P in-diffusion at Ni/Si-terminated NiSi(111), b < a < c, P coverage 1.3 nm⁻², from the lowest-energy adsorption site to the lowest-energy site at depth ≤ 2.15 Å
functional: RPBE + harmonic transition-state theory on rescaled rev-vdW-DF2 geometries and vibrations
remark: not checked against measurements; the saddle leads to a state with a displaced host atom
decadic logarithm of the 200 °C rate coefficient in s⁻¹: -22.6
decadic logarithm of the 300 °C rate coefficient in s⁻¹: -16.5
decadic logarithm of the 400 °C rate coefficient in s⁻¹: -12.2

near-surface diffusion of F away from the bulk in Si/Ti-terminated Ti5Si3(0001), 2.1 F/nm², most stable site at 2.15–4.3 Å depth → most stable site at depth ≤ 2.15 Å
functional: BEEF-vdW + harmonic transition-state theory on rescaled rev-vdW-DF2 geometries and vibrations
remark: not checked against measurements
decadic logarithm of the 200 °C rate coefficient in s⁻¹: -8.2
decadic logarithm of the 300 °C rate coefficient in s⁻¹: -4.6
decadic logarithm of the 400 °C rate coefficient in s⁻¹: -2.1

near-surface diffusion of S away from the bulk in Si/Ti-terminated TiSi(210), axes b < c < a, 1.0 S atoms/nm², from its most stable site up to 2.15 Å deep to that on the surface
functional: BEEF-vdW + harmonic transition-state theory on rescaled rev-vdW-DF2 geometries and vibrations
remark: not checked against measurements; metastable, as a structure with a displaced host atom lies over 1 eV lower; the saddle leads to a state with a displaced host atom
decadic logarithm of the 200 °C rate coefficient in s⁻¹: 10.9
decadic logarithm of the 300 °C rate coefficient in s⁻¹: 11.2
decadic logarithm of the 400 °C rate coefficient in s⁻¹: 11.5

H12Si108 model of a-Si:H with 10% H, reaction Si-H + NH3 → Si-NH2 + H2 of one molecule with one Si-H bond, scissile Si–H bond of 1.5 Å, picked for low TS energy, attacked Si bound to H at 1.50 Å and Si at 2.32, 2.36, 2.37 Å, leaving H bound to 1 Si
functional: transition-state theory on r²SCAN+rVV10
remark: not checked against measurements; a learned potential made the glass; may be several orders of magnitude too high; the highest of 2 saddles; no tunnelling or back reaction
common logarithm of the rate constant in s⁻¹ at T = 25 °C, given a molecule neighboring the bond: -1.0